DFT results

DFT-PBEsol predicts that LiScCo2Ga2 [Cmc21] has a formation energy from the elements of -0.4 eV atom⁻¹.
DFT-PBEsol gives rhombohedral LaCr12B6 [R-3m, rhombohedral] a theoretical density of 6.73 g/cc and a DOS(EF) of 0.77 per eV per atom.
DFT-PBE predicts that orthorhombic MnC2O5 [Fdd2, orthorhombic] has a largest local moment of 3.97 μB, a saturation magnetisation μ_0M_s of 0.00 T and an energy change from FM to the most stable non-FM ordering of -10 meV per magnetic atom.
G0W0 from r2SCAN (with r2SCAN's spin-orbit coupling added) gives hexagonal LiBa2AsTe [P63/mmc, hexagonal] a calculated lowest direct energy gap at the G0W0 level including spin–orbit interaction of 2.56 eV and a calculated offset of the smallest direct gap above the band gap in G0W0 with SOC of 0.42 eV.
r2SCAN+U gives NaCrB2O5 [P-1] a largest local moment of 2.35 μB, a saturation magnetisation μ_0M_s of 0.00 T and an energy change from FM to the most stable non-FM ordering of -3 meV per magnetic atom.
DFT-r2SCAN predicts that cubic Cs2AgLaF6 [Fm-3m, cubic] has a theoretical density of 4.89 g/cc, a signed distance to the hull of all other phases (positive above) of 58 meV atom⁻¹ and an E_coh per atom of 4.49 eV atom⁻¹.
DFT-r2SCAN gives trigonal PbMg(TeO3)2 [P3m1, trigonal] a calculated bandgap of 3.5 eV.
DFT-r2SCAN predicts that tetragonal LaTiGe [P4/nmm, tetragonal] has a largest local moment of 0.81 μB and a magnitude of the spin polarization at the Fermi level of 21 %.
DFT-r2SCAN predicts that FeO2 [I-42d] has a largest local moment of 2.62 μB, a saturation magnetisation μ_0M_s of 0.00 T, a magnitude of the spin polarization at the Fermi level of 0.0 % and an energy change from FM to the most stable non-FM ordering of -259 meV per magnetic atom.
In experiments on Rb2TiCl6 (Fm-3m), the density is 2.92 g/cm³ (298 K). r2SCAN+rVV10 gives vacancy-ordered double perovskite Rb2TiCl6 [Fm-3m] a theoretical density of 3.01 g/cc, a signed distance to the hull of all other phases (positive above) of -123 meV atom⁻¹ and an E_coh per atom of 3.80 eV atom⁻¹.
DFT-r2SCAN gives KLaCrOsO6 [F-43m] a formation energy from the elements of -2.3 eV atom⁻¹.
DFT-r2SCAN gives tetragonal Li3Mn2NiAs3 [P4/nmm, tetragonal] a theoretical density of 4.63 g/cc, a signed distance to the hull of all other phases (positive above) of 20 meV atom⁻¹, an E_coh per atom of 3.36 eV atom⁻¹ and a DOS(EF) of 0.21 per eV per atom.